First-principles data

Compound  Space group  Case  Functional  Remark  Initial-state Cu 2p binding-energy shift from the perfect crystal (mean over 2 atoms 2.5 Å from the defect's centre) [eV]  Initial-state Cu 2p binding-energy shift from the perfect crystal (mean over 2 atoms 3.3 Å from the defect's centre) [eV]  Initial-state Cu 2p binding-energy shift from the perfect crystal (one atom 3.5 Å from the defect's centre) [eV]  Initial-state Cu 2p binding-energy shift from the perfect crystal (mean over 2 atoms 3.8 Å from the defect's centre) [eV]  Initial-state Cu 2p binding-energy shift from the perfect crystal (mean over 2 atoms 4.1 Å from the defect's centre) [eV]  Initial-state Cu 2p binding-energy shift from the perfect crystal (one atom 4.5 Å from the defect's centre) [eV]
Cu2O  Pn-3m  Na on Cu's site next to Zn on Cu's site, charge +1  r²SCAN  such values missed their lab check, which had only other elements  0.56  0.64  0.46  1.02  0.47  0.64